At the WC level, MgYRh2Ge2 [P-3m1] shows a density of electronic states g(E) within roughly 0.2 eV on either side of the Fermi level of 0.443 states/eV per atom.